DFT results

Crystal & Symmetry & System & Theory & Remark & Result \\
\hline
oxygen vacancy (V_O) close to the interface between amorphous Hf0.5Zr0.5O2 and amorphous SiO2 & - & a-SiO2 side, 3.1 Å from interface 1, site with 2 Si nearest neighbors & HSE06 & one site in one model & total spin magnetization in charge state +1 1 μ_B; closest Si–Si distance across the vacancy at charge +1 4.01 Å; highest Hirshfeld atomic spin density, on Si, q = +1 0.65 μ_B \\
dissociative electron attachment to gas-phase C3F3 forming C2F⁻ and CF2 & - & parent molecule: trifluoropropargyl radical & CCSD(T)//ωB97X-D3(BJ) & not checked against measurements & 0 K thermochemical threshold energy 0.69 eV \\
a-InGaO (In:Ga = 3:1) & - & In atom (neighbours O at 2.12, 2.12, 2.13 and 2.18 Å; H at 1.80 Å; nearest metal Ga at 3.12 Å; 1.8 Å from the defect) at interstitial H (charge -1; as H on metal; nearest metals In at 1.8 Å, In at 2.0 Å, Ga at 2.8 Å, In at 3.0 Å and Ga at 3.1 Å) & r2SCAN & not checked against measurements; a learned potential made the glass; usually not the lowest form at this charge; without the cell's charged background, about 0.2 eV higher per unit of positive charge; with the core hole its sign may differ & ΔEB(In 1s, initial state) with respect to the pristine-film In average 0.03 eV; initial-state chemical shift of the In 1s XPS binding energy from the same atom's defect-free value -0.51 eV \\
reaction Ta(N(CH3)2)4(NH2)* → Ta(HN(CH3)2)(N(CH3)2)3(NH)* on N-terminated ε-TaN(10-11) & - & - & rev-vdW-DF2 & this method puts whole depositions too far uphill & ΔE_rxn (species adsorbed separately) -0.45 eV \\
wurtzite ZnO with Ca on 8.33% of the cation sites & - & (0001) film at -3% biaxial strain, one quasi-random Zn44Ca4O48 cell & r²SCAN+rVV10 & not checked against measurements & longitudinal acoustic velocity along c (open circuit) 6.90 km s⁻¹ \\
monoclinic gallium(III) oxide & - & V_{Ga}, energetically preferred configuration in each charge state & HSE06 & not checked against measurements & lowest diagonal component of the elastic dipole tensor in its principal axes, for charge state -3 and a Fermi level at the valence band edge (positive if it swells the crystal) -5.3 eV; intermediate principal value of the elastic dipole tensor (positive = expansive) for charge state -3, Fermi level at the VBM 8.4 eV; maximum principal elastic dipole, charge -3, EF − E_VBM = 0 (positive for expansion) 10.2 eV \\
bare Cu(111) & - & ordered monolayer of the phosphonic acid C12H27O3P (R-PO(OH)2 → RPO3H* + ½ H2, R = dodecyl), 4.55 molecules per nm², 1 per cell & rev-vdW-DF2 & not checked against measurements & grafting energy per molecule from the vapour onto the ungrafted surface (favourable when negative) -2.24 eV; energy change per unit area on reaction of the gas with the uncoated surface (negative if energy is released) -10.2 eV/nm²; substrate work function before coating 5.06 eV \\
gas-phase dissociative ionization e⁻ + MoO2Cl(OiPr) → MoO2(OiPr) + Cl⁺ + 2 e⁻ & - & - & PBE0-D3(BJ)//ωB97X-D3(BJ) & not checked against measurements & 0 K thermochemical threshold energy 17.28 eV \\
regular network In-O bond near the interface of a-InGaZnO4 with an a-Al2O3 overlayer & - & 2.0 Å into the amorphous InGaZnO4 from interface 1, total charge 0, reaction: among the atoms of In-O + HF, a step that breaks In-O, In-O, In-O, In-O, Zn-O, O-Al and O-H and forms In-O, In-O, In-F, In-O, O-Al, O-Al and O-H & HISS & one path at one site in one model; a more direct path may be much lower; may include a change elsewhere in the stack; not checked against measurements & forward activation energy 0.91 eV; reverse reaction barrier 1.65 eV \\
wurtzite-structure ZnO with 66.7% of its cation sites occupied by Mg & - & (0001) film, -2% biaxial strain, one Mg32Zn16O48 SQS, single-domain & r²SCAN+rVV10 & - & frozen-ion piezoelectric stress coefficient e33 -0.35 C/m2; internal-strain contribution to the piezoelectric constant e33 1.64 C/m2; C33 at fixed internal atomic coordinates 304 GPa \\
quartz-type germania & - & H_{i}, charge 0, spin 1/2, about C1 symmetry, nucleus: Ge with 3 O at 1.78 to 1.82 Å, with the most spin & HSE06 & this charge is never the stable one; the isotropic part lacks core polarization & ⁷³Ge A-tensor principal component with the smallest absolute value -800 MHz; ⁷³Ge principal hyperfine coupling constant of intermediate magnitude -802 MHz; ⁷³Ge principal hyperfine coupling constant (largest in magnitude) -850 MHz \\
isolated system of one neutral chlorine atom and one neutral calcium atom & - & lowest-energy electronic state found & scalar-relativistic r²SCAN & - & HOMO level at 1 Å separation -2.92 eV; HOMO level at 1.1 Å separation -2.35 eV; HOMO level at 1.2 Å separation -3.00 eV; HOMO level at 1.3 Å separation -2.75 eV; HOMO level at 1.4 Å separation -3.10 eV; HOMO level at 1.5 Å separation -3.00 eV \\
c-silicon & - & H_{i}-Sn_{Si} complex, spin state with total moment 0 μB for defect charge +1 and 1 μB for defect charge 0, metastable form of the defect at charge +1 & r2SCAN & one charge is never the lowest (negative U); one charge would lose its carrier to a band; such barriers missed their lab check, and real ones can be far lower & classical hole trapping barrier from configuration-coordinate potential energy curves, defect charge 0 before capture 0.08 eV; hole capture barrier from Marcus theory (initial charge state 0) 0.08 eV \\
gas-phase dissociation TeMeCl⁻ → TeCl⁻ + CH3 & - & - & ωB97M-V//ωB97X-D3(BJ) & not checked against measurements & dissociation energy (T = 0 K) 1.39 eV \\
surface step CH3C(CH)O* + O* → CH3C(C)O* + OH* on the (110) face of molybdenum & - & - & rev-vdW-DF2 & - & C-H separation at the saddle point for the dissociating bond 1.54 Å; r(H···O) of the newly forming bond in the transition structure 1.19 Å; rigid-slab imaginary frequency at the first-order saddle point, given as a positive number 1370 cm-1; net QTAIM charge on the adsorbate in the transition state -2.19 e; ZPE difference between transition state and initial state -0.11 eV \\
elementary step CH3CHCH2* → CH2CHCH2* + H* on CoSi(100) (Co/Si termination, Si precoverage 15.4 nm⁻²) & - & surface cell area 1.17 nm² & r²SCAN+rVV10//rev-vdW-DF2 & the same calculation in rev-vdW-DF2 missed its lab check on clean surfaces' barriers; the surface itself rearranges; the barrier may be too high, as the path starts above the reactants' lowest state; the layer rearranges into a higher form than its reference, and a lower one may exist; the slab's lower magnetic state isn't used & reaction barrier measured from the adsorbed reactant 1.84 eV \\
cubic diamond (carbon) & - & O_{C}-N_{C} complex, energetically preferred configuration in each charge state & HSE06 & - & formation energy change ΔE_form of the defect in charge state 0 for a -1.5% hydrostatic change in cell volume 162 meV; formation energy change ΔE_form of the defect in charge state 0 for a +1.5% hydrostatic change in cell volume -161 meV; formation energy shift for q = 0 under -2% in-plane biaxial strain on (001), energetically preferred orientation 73 meV; formation energy shift for q = 0 under +2% in-plane biaxial strain on (001), energetically preferred orientation -540 meV; ΔE_form (-1% strain, uniaxial stress ∥ [110], q = 0, most stable orientation) -108 meV; ΔE_form (+1% strain, uniaxial stress ∥ [110], q = 0, most stable orientation) -173 meV \\
1,3-dimethylimidazol-2-ylidene adsorbed on bare Co(0001) & - & non-dissociative adsorption, θ = 1.19 nm⁻² & r²SCAN+rVV10 & - & shortest bond length between an C atom of the adsorbate and an Co atom of the surface 1.96 Å; largest-magnitude change in C-H bond length on adsorption (signed) 0.017 Å; largest-magnitude change in C-N bond length on adsorption (signed) 0.012 Å \\
the gas-phase dissociative electron attachment e⁻ + BClI2 → BI2 + Cl⁻ & - & - & ωB97M-V//ωB97X-D3(BJ) & not checked against measurements & 0 K thermochemical threshold energy 1.47 eV \\
amorphous Si3N4 with 4.3 NH2 and 4.3 NH per nm² & - & Zr atom (bonded to 3 N and 5 C, and to N of the surface) of intact adsorbed ZrCp(NMe2)3, coverage 0.86 per nm² & PBEsol ΔSCF on r²SCAN+rVV10 geometries & its lab check passed, but had no case like this; one small patch, and a learned potential made the glass; the surface is metastable, as it has a lower form; partly dissociated, with a bond stretched by over 18%; its calibration, in a metal, may not carry over; a bond of the surface opens; less sure for a transition metal in a compound & Zr 3d5/2 core ionization energy (relative to the vacuum level of the surface with no adsorbate, calibrated using one experimental peak) 185.20 eV \\
interstitial H in amorphous In-Zn oxide (In:Zn = 1:1) & - & 162-atom sample no. 6 & HSE06 (relaxed in HSE06) & a learned potential made the glass; not checked against measurements; the RPA puts such levels lower in energy & conduction band minimum minus the (+1/-1) transition level from the lowest formation energy over sites in each charge state (only the hydride included for -1) -0.85 eV \\
clean monoclinic ZrO2(-111) surface & - & O atom (bonded to C, and to Zr of the surface; accepting an H bond from O) of intact adsorbed hexafluoroacetylacetone (enol), θ = 0.75 nm⁻² & PBEsol ΔSCF on r²SCAN+rVV10 geometries & its lab check passed, but had no case like this; at best metastable, as a reacted form is lower & O 1s core ionization energy (relative to the vacuum level of the surface with no adsorbate, calibrated using one experimental peak) 536.56 eV; O 1s relative binding energy (substrate line set to zero) 1.22 eV \\
the reaction Ru(tmm)(CO)3(g) + 4 (CH3)2NNH2(g) → Ru(s) + 4 CH3NCH2(g) + 4 HCN(g) + 3 CO(g) + 7 H2(g) & - & tmm: trimethylenemethane & ωB97M-V with measured sublimation enthalpies & this method missed its lab check & reaction enthalpy ΔH at T = 298 K 6.27 eV \\
surface step IrF2* + H* → IrF* + HF* on the (211) face of iridium & - & - & harmonic transition-state theory on RPBE//rev-vdW-DF2 & - & log10 of the site-normalized forward rate constant in s⁻¹ at unit coverages, 200 °C 6.8; log10 of the site-normalized forward rate constant in s⁻¹ at unit coverages, 300 °C 7.9; log10 of the site-normalized forward rate constant in s⁻¹ at unit coverages, 400 °C 8.7; common logarithm of the rate constant of the back reaction in s⁻¹ per site, at 300 °C and unit coverages 5.4 \\
the gas-phase dissociative ionization e⁻ + Mg(OH)(OtBu) → Mg(OH)⁺ + OtBu + 2 e⁻ & - & - & r²SCAN-D4//ωB97X-D3(BJ) & not checked against measurements & 0 K thermochemical threshold energy 11.35 eV \\
InPdY & P-62m, No. 189 & geometry optimized at the r²SCAN level & LAK & - & vF (Fermi-surface average) 4.90 ×10⁵ m/s \\
alpha-aluminum oxide & - & H_{i}-F_{O} complex, q = -2 & r2SCAN & such values missed their lab check & initial-state O 1s core-level binding-energy shift relative to the perfect crystal (single atom 2.4 Å from the defect center, lower value of the 2 inequivalent sites at that distance) -1.02 eV; initial-state O 1s core-level shift (CLS, binding-energy scale) from pristine bulk for one atom in the shell 2.4 Å from the defect center, higher in value of the shell's 2 site classes -0.80 eV; O 1s XPS binding energy shift from the pristine host (initial-state approximation, one atom 2.7 Å away from the defect center) -1.20 eV; initial-state O 1s core-level binding-energy shift relative to the perfect crystal (single atom 2.8 Å from the defect center, lower value of the 2 inequivalent sites at that distance) -1.08 eV; initial-state O 1s core-level shift (CLS, binding-energy scale) from pristine bulk for one atom in the shell 2.8 Å from the defect center, higher in value of the shell's 2 site classes -0.71 eV; O 1s XPS binding energy shift from the pristine host (initial-state approximation, one atom 2.9 Å away from the defect center) -1.69 eV \\
AlMe2Cl adsorbed on bare wurtzite ZnO(10-10) & - & non-dissociative adsorption, θ = 0.75 nm⁻² & r²SCAN+rVV10 & at best metastable, as a reacted form is lower in r2SCAN+rVV10 & surface deformation energy 0.53 eV; energy cost of distorting the adsorbate from its free geometry to its adsorbed geometry 0.73 eV; interaction energy between the deformed adsorbate and the deformed surface -4.12 eV; nonlocal correlation contribution to the adsorption energy (dispersion) -0.40 eV \\
non-polar orthorhombic (Pbcn) Hf0.5Zr0.5O2 with Al on 6.25% of the cation sites and Ta on 6.25% of the cation sites & - & stress-free, one quasi-random Hf14Zr14Al2Ta2O64 cell & HSE06 on r²SCAN+rVV10 geometries & not checked against measurements & computed energy band gap (counting any defect levels) 5.7 eV \\
α-SiO2(0001) (quartz) bearing 9.7 geminal Si-OH groups per nm² & - & ordered monolayer of the aminosilane C14H16F17NSi (O-H* + R-SiMe2(NMe2) → O-SiMe2R* + HNMe2, R = 1H,1H,2H,2H-perfluorodecyl) & optB88-vdW on rev-vdW-DF2 geometries & this kind of calculation missed its lab check & surface density that minimises the energy per adsorbed molecule (1.95, 2.44 and 3.25 compared) 1.95 molecules/nm² \\
Ge2LaPt2 & P21/c, No. 14 & r2SCAN-optimized geometry with lattice parameters b < c < a & r²SCAN with spin–orbit coupling + Boltzmann transport with a constant mean free path & the same calculation in r2SCAN missed its lab check; so anisotropic that a polycrystal's value can lie far from the mean & apparent Hall density at T = 295 K based on the magnitude of the average RH 8.88 ×10²² cm⁻³; Hall mobility per nanometre of carrier mean free path (T = 295 K) 0.312 cm²/(V s) \\
isolated system of one neutral scandium atom and one neutral chromium atom & - & lowest electronic state found, head-on collision, vs. center-of-mass energy & scalar-relativistic ωB97M-V & not checked against measurements & internuclear separation at closest approach for E = 1 eV 1.770 Å; internuclear separation at closest approach for E = 3 eV 1.557 Å; internuclear separation at closest approach for E = 10 eV 1.353 Å; internuclear separation at closest approach for E = 30 eV 1.146 Å; internuclear separation at closest approach for E = 100 eV 0.902 Å; internuclear separation at closest approach for E = 300 eV 0.693 Å \\